First-principles data

| Formula | Symmetry | Theory | Remark | Result |
|---|---|---|---|---|
| Pt2Co3O7 | P3, trigonal | DFT-r2SCAN | - | maximum atomic magnetic moment μ_max 2.54 Bohr magnetons; μ_0M_s 0.11 T; abs(P(EF)) 57 %; magnetic energy difference ΔE = E_other − EFM (lowest-energy other order) 6 meV per magnetic atom |
| WTaO5 | Pba2, orthorhombic | r²SCAN+U | - | maximum atomic magnetic moment μ_max 0.36 Bohr magnetons; μ_0M_s 0.00 T; magnetic energy difference ΔE = E_other − EFM (lowest-energy other order) -28 meV per magnetic atom |
| Sn8Ir6Fe4Ta7Ti | R3m, rhombohedral | DFT-r2SCAN | - | maximum atomic magnetic moment μ_max 2.22 Bohr magnetons; μ_0M_s 0.00 T; abs(P(EF)) 0.00 %; magnetic energy difference ΔE = E_other − EFM (lowest-energy other order) -87 meV per magnetic atom |
| VYNaO4 | P-42_1m, tetragonal | r²SCAN+U | - | maximum atomic magnetic moment μ_max 0.70 Bohr magnetons; μ_0M_s 0.00 T; magnetic energy difference ΔE = E_other − EFM (lowest-energy other order) -49 meV per magnetic atom |
| Ga5Fe12V6Ge | Cmmm, orthorhombic | DFT-r2SCAN | - | maximum atomic magnetic moment μ_max 2.15 Bohr magnetons; μ_0M_s 0.00 T; abs(P(EF)) 0.00 % |
| MnCo2SiO6 | P2/c, monoclinic | r²SCAN+U | - | maximum atomic magnetic moment μ_max 4.10 Bohr magnetons; μ_0M_s 0.49 T; magnetic energy difference ΔE = E_other − EFM (lowest-energy other order) -6 meV per magnetic atom |
| Al4VC4 | P2_1/m, monoclinic | DFT-r2SCAN | the magnetic order is undecided | maximum atomic magnetic moment μ_max 0.98 Bohr magnetons; μ_0M_s 0.12 T; abs(P(EF)) 72 % |
| PdNbS3 | Pm, monoclinic | r²SCAN+rVV10 | the magnetic order is undecided | maximum atomic magnetic moment μ_max 0.45 Bohr magnetons; μ_0M_s 0.01 T; abs(P(EF)) 13 %; magnetic energy difference ΔE = E_other − EFM (lowest-energy other order) -3 meV per magnetic atom |